First-principles data

According to HSE06, Y on Sn's site in rutile SnO2 [P42/mnm] (charge +1, spin 1, about C2v symmetry, nucleus: Sn with 6 O at 1.99 to 2.16 Å, 2.16 Å from the atom with the most spin, mean of 2 alike) (remark: the isotropic part lacks core polarization) has a principal ¹¹⁹Sn hyperfine coupling constant of smallest magnitude of 52.3 MHz, an intermediate-magnitude principal value of the ¹¹⁹Sn hyperfine tensor of 55.8 MHz and a largest-magnitude principal value of the ¹¹⁹Sn hyperfine tensor of 62.5 MHz.